Computed values

When PdNa2I6 (space group R-3, No. 148) is calculated with rev-vdW-DF2 (remark: without LO-TO splitting), the highest optical phonon frequency at Γ is 192 1/cm. We ran HSE06 on YCuAlGa (space group Cmc21) (remark: without LO-TO splitting) and found that its highest optical phonon frequency at Γ is 318 1/cm. We ran r²SCAN+rVV10 on Ga2Se2S (space group R3m, No. 160) (remark: without LO-TO splitting) and found that its highest optical phonon frequency at Γ is 325 1/cm. When PdNb2S4 (space group C2/m, No. 12) is calculated with PET-MAD-S 1.6 (machine-learned potential) (remark: without LO-TO splitting), the highest optical phonon frequency at Γ is 373 1/cm.